First-principles data

B₂H₆ adsorbed on amorphous HfO₂ with 6.7 F per nm², molecularly adsorbed at 0.84 per nm² by r2SCAN+rVV10 (remark: one small patch, and a learned potential made the glass; the surface is metastable, as it has a lower form) -> shortest bond from adsorbate H to surface Hf 2.38 angstrom, largest B-H bond length change upon adsorption 0.013 angstrom